Interstitial H in Bi2Mo3O12 (P21/c) was studied in r²SCAN, against HSE06's band edges, where its E_f(H_i⁺) at the VBM referenced to H₂(g) equals -2.07 eV.

Hᵢ in Sn₃GeO₈ (Immm) was studied in r²SCAN, against HSE06's band edges, where its E_f(H_i⁺) at the VBM referenced to H₂(g) equals -1.85 eV.